Relaxed structures from a DFT study of the reaction In-O + HF → In-F + H-O of one molecule with one In-O bond in amorphous InGaZnO4

They can include metastable forms, forms that only their symmetry keeps from distorting, and reference structures, such as a clean host or a free molecule. Many lattices were held, and may come from another functional. Learned potentials proposed many of the starting structures, and made any amorphous part.

A cell of the film after the reaction (1 F, 15 Ga, 1 H, 15 In, 60 O and 15 Zn atoms), relaxed in r2SCAN+rVV10:
107
Lattice="10.7623 0.0658 0.0979 0.0632 10.8061 0.1781 0.0955 0.1814 10.9394" pbc="T T T"
In 1.674 4.613 0.128
In 9.778 2.081 0.203
O 7.469 8.483 0.218
O 2.822 10.742 0.301
In 6.678 4.256 0.445
Ga 5.947 9.485 0.493
O 8.453 0.383 0.622
O 3.238 2.487 0.561
O 0.109 8.978 0.88
Ga 4.267 0.888 0.978
O 5.872 2.261 1.035
O 0.378 6.298 1.008
Ga 9.616 5.32 1.203
In 3.776 6.82 1.263
O 10.546 3.691 1.445
O 2.899 4.94 1.793
O 5.819 6.135 1.833
O 10.782 0.997 1.945
Zn 7.361 7.356 1.87
In 1.674 10.213 1.98
O 5.395 10.382 1.962
O 2.436 8.153 2.308
O 7.742 3.791 2.375
Zn 3.341 2.984 2.487
O 8.883 6.296 2.623
Zn 0.191 7.595 2.595
O 3.159 0.933 2.667
Ga 6.568 2.376 2.744
In 9.059 10.703 2.845
O 7.517 8.929 3.16
In 0.044 2.523 3.31
O 5.085 3.233 3.521
Zn 5.29 5.286 3.453
O 7.299 0.932 3.614
Zn 2.063 5.263 3.557
Zn 6.087 10.148 3.712
Ga 8.326 4.994 3.834
O 1.892 3.331 3.859
O 10.015 9.055 3.861
O 3.739 6.112 4.209
O 0.929 6.631 4.192
Ga 3.218 0.168 4.349
Zn 2.761 8.049 4.295
O 1.712 9.976 4.263
O 10.001 0.962 4.525
O 9.652 3.954 4.56
O 4.516 9.598 4.601
O 6.74 5.058 4.82
Ga 8.278 8.482 4.806
O 8.82 6.736 5.295
Zn 5.767 3.366 5.383
Ga 10.829 10.043 5.378
Zn 8.354 1.196 5.592
Zn 2.69 3.011 5.621
O 3.566 1.299 5.701
Ga 10.635 6.725 5.775
O 6.605 8.128 5.865
O 8.711 9.945 5.988
Zn 3.885 5.908 6.098
O 3.326 7.965 6.22
O 6.932 2.247 6.359
O 0.175 8.295 6.394
Ga 4.938 8.937 6.355
Zn 9.796 3.837 6.484
O 4.235 3.852 6.456
In 7.116 6.203 6.606
O 1.134 3.231 6.782
O 5.889 10.457 6.933
O 0.711 10.561 6.971
O 10.575 5.559 7.184
In 4.912 1.375 7.388
O 9.368 2.162 7.428
O 2.6 5.697 7.606
O 5.273 6.129 7.609
In 0.684 1.483 7.742
O 8.101 4.678 7.722
In 7.589 9.531 7.695
Ga 7.671 2.843 8.124
Ga 1.242 4.575 8.099
Ga 0.254 9.068 8.086
In 2.913 7.574 8.301
O 7.706 7.515 8.385
O 4.673 8.721 8.406
O 3.078 1.057 8.475
F 7.48 0.693 8.584
In 4.45 4.385 8.583
O 5.805 2.771 8.716
H 9.335 10.981 8.793
In 9.302 5.994 9
O 9.467 10.027 8.966
O 1.799 9.096 9.214
O 2.561 3.713 9.319
O 10.486 7.689 9.38
In 5.918 7.254 9.485
O 0.148 4.673 9.626
Zn 3.694 10.094 9.582
O 0.636 1.606 9.802
Ga 2.484 1.85 10.069
O 8.128 2.986 10.117
O 5.377 0.282 10.196
O 5.32 5.386 10.253
O 2.563 6.776 10.382
Zn 6.921 1.444 10.485
Ga 0.987 7.857 10.656
O 8.375 5.757 10.903
O 4.847 8.338 10.969
Zn 9.264 9.621 10.955

A cell of the film after the reaction (1 F, 15 Ga, 1 H, 15 In, 60 O and 15 Zn atoms), relaxed in r2SCAN+rVV10:
107
Lattice="10.7623 0.0658 0.0979 0.0632 10.8061 0.1781 0.0955 0.1814 10.9394" pbc="T T T"
In 1.777 4.765 0.143
In 9.978 1.852 0.325
O 7.641 8.425 0.336
O 3.794 2.408 0.355
O 2.797 10.683 0.366
In 6.406 4.702 0.628
O 8.523 0.353 0.696
O 6.492 2.63 0.825
O 0.256 6.051 0.942
O 0.083 8.817 1.027
Ga 4.11 0.77 1.086
F 1.399 2.923 1.113
In 3.826 6.975 1.116
Ga 9.403 5.195 1.3
O 5.701 10.671 1.558
O 9.734 3.421 1.662
O 3.034 5.027 1.8
O 0.098 0.782 1.935
O 5.75 6.436 1.898
Zn 7.362 7.561 2.023
In 1.637 10.093 2.039
O 2.62 8.216 2.293
Zn 3.312 3.043 2.376
Ga 6.711 2.624 2.645
O 7.436 4.345 2.567
O 8.912 6.474 2.645
O 3.166 0.989 2.679
Zn 10.642 7.574 2.759
In 9.078 10.721 2.9
O 7.552 9.128 3.244
In 10.801 2.623 3.35
O 5.074 3.244 3.386
O 7.306 1.128 3.539
Zn 5.338 5.354 3.465
Zn 6.083 10.384 3.459
Zn 2.07 5.225 3.556
O 1.874 3.305 3.947
Ga 8.321 5.251 4.005
O 10.003 9.085 4.058
O 0.923 6.672 4.166
Zn 2.75 7.932 4.177
O 3.726 5.955 4.28
O 1.704 10.024 4.296
Ga 3.197 0.209 4.364
O 9.745 4.176 4.434
O 9.914 1.027 4.485
O 4.631 9.797 4.461
Ga 8.213 8.622 4.946
O 6.688 5.081 4.957
Zn 5.487 3.403 5.297
O 8.839 6.836 5.35
Ga 10.838 10.239 5.409
Zn 8.114 1.19 5.477
O 6.506 8.061 5.638
O 3.528 1.251 5.776
Zn 2.471 2.838 5.811
Ga 10.674 6.82 5.811
O 3.431 8.005 5.938
Zn 3.83 5.822 6.15
Ga 5.004 9.036 6.182
O 8.708 9.982 6.175
O 6.637 2.286 6.334
Zn 9.989 3.895 6.277
O 4.069 3.762 6.609
In 7.036 6.315 6.618
O 0.489 8.25 6.624
O 9.053 2.307 6.885
O 6.024 10.449 6.878
O 0.944 3.066 7.009
O 0.608 10.734 7.018
O 10.524 5.585 7.182
In 4.991 1.341 7.386
O 2.455 5.841 7.584
O 5.195 6.058 7.59
O 7.981 4.874 7.808
In 2.464 7.871 7.766
Ga 7.642 3.057 7.918
In 7.64 9.81 8.039
In 10.52 1.503 8.111
Ga 1.23 4.575 8.053
O 4.342 8.808 8.179
Ga 10.821 9.339 8.269
O 7.502 7.676 8.387
O 3.511 1.004 8.74
In 4.516 4.332 8.676
O 6.007 2.824 8.854
In 9.12 6.182 9.006
O 9.47 10.377 9.042
In 5.54 7.407 9.213
O 1.635 9.137 9.246
O 2.548 3.839 9.365
O 8.86 2.565 9.495
O 10.297 7.803 9.466
H 10.111 3.91 9.598
Zn 3.489 9.965 9.618
O 6.627 10.831 9.644
O 10.739 4.684 9.652
O 0.798 1.609 9.789
Ga 2.608 1.954 10.034
O 5.058 5.641 10.304
Zn 7.184 1.672 10.353
O 2.5 6.897 10.415
Ga 0.896 7.815 10.674
O 4.866 8.653 10.801
O 8.309 5.612 10.856
Zn 9.329 9.657 10.919
Ga 6.343 9.763 11.124
